| formula | symmetry | method | remark | result |
|---|---|---|---|---|
| BaBiSbO6 | P312 | LDA (VWN) | - | calculated band gap 1.82 eV |
| Ca4MgTe3S2 | Imm2 | DFT-LDA | doubtful: the cell and its end members may not have kept one structure | energy of mixing from Ca4MgS5 and Ca4MgTe5 in the Immm structure 62.58 meV/atom |
| MgSe | R3m | GGA-PBEsol | - | volume 26.2 Å³ per atom |
| ordered Cs0.5Li0.5H | R3m | mBEEF | - | volume 20.3 Å³ per atom |